First-principles data

Formula & Space group & System & Method & Result \\
\hline
PbSn$_{2}$HgTe$_{4}$ & #10 & - & r²SCAN & density of states within about 0.4 eV of the Fermi level 0.332 states/eV per atom \\
La$_{4}$SbSe$_{3}$ & #47 & - & r2SCAN+D3(BJ)-ATM & density of states within about 0.4 eV of the Fermi level 0.570 states/eV per atom \\
WC-type niobium mononitride & - & As on the Nb site (AsNb), site fraction 1/18 & r²SCAN & density of states within about 0.4 eV of the Fermi level 0.121 states/eV per atom \\
Au2AgIn2 & Pmmn & - & HSE06 & density of states within about 0.4 eV of the Fermi level 0.300 states/eV per atom \\
PuNi2Si2 & I4/mmm & - & GGA-PBEsol & density of states within about 0.4 eV of the Fermi level 1.717 states/eV per atom; largest spin moment on one atom 4.693 μB \\
V$_{15}$Al & #221 & neutral vanadium-site vacancy (v$_{V}$) (site 1 of 4), 32-atom host supercell & AM05 & density of states within about 0.4 eV of the Fermi level 1.462 states/eV per atom \\
neptunium disilicide (NpSi$_{2}$) & #15 & - & LDA & density of states within about 0.4 eV of the Fermi level 1.923 states/eV per atom; largest spin moment on one atom 3.248 μB \\
BaIn$_{4}$Ge$_{2}$ & #136 & Si on the Ge site (SiGe), site fraction 1/8 & HSE12 & density of states within about 0.4 eV of the Fermi level 0.397 states/eV per atom \\
LaAg$_{5}$Zn$_{7}$ & #5 & neutral Zn-site vacancy (VZn) (next to 4 Ag, 2 La and 6 Zn), 26-atom host supercell & HISS & density of states within about 0.4 eV of the Fermi level 0.309 states/eV per atom \\
niobium(IV) selenide (NbSe$_{2}$) & #194 & Co on the Nb site (CoNb) (site 2 of 2), site fraction 1/12 & rVV10 & density of states within about 0.4 eV of the Fermi level 0.672 states/eV per atom; spin polarisation near the Fermi level 5.29 %; largest spin moment on one atom 0.511 μB \\
B2 W$_{0.5}$Mo$_{0.5}$ & #221 & neutral antisite Mo on the W sublattice (MoW), 32-atom host supercell & r²SCAN & density of states within about 0.4 eV of the Fermi level 0.495 states/eV per atom \\
CoSe & P-3m1 & neutral H interstitial, 36-atom cell & r2SCAN+rVV10 & density of states within about 0.4 eV of the Fermi level 0.903 states/eV per atom \\
Mo$_{2}$Zn$_{9}$Al$_{3}$ & #164 & neutral antisite Al on the Zn sublattice (AlZn) (next to 2 Al, 2 Mo and 6 Zn), 42-atom host supercell & LDA & density of states within about 0.4 eV of the Fermi level 0.292 states/eV per atom \\
TiPt$_{5}$P & #123 & neutral antisite Ti on the P sublattice (TiP), 28-atom host supercell & HISS & density of states within about 0.4 eV of the Fermi level 0.367 states/eV per atom \\
YIn$_{6}$ & #125 & - & HSE06 & density of states within about 0.4 eV of the Fermi level 0.220 states/eV per atom \\
pentavanadium octasulfide (V$_{5}$S$_{8}$) & #12 & Zn on the vanadium site (Zn$_{V}$) (site 1 of 3), site fraction 1/10 & GGA-PBEsol & density of states within about 0.4 eV of the Fermi level 0.669 states/eV per atom; spin polarisation near the Fermi level 8.79 %; net spin moment of the cell 0.619 μB; largest spin moment on one atom 1.332 μB \\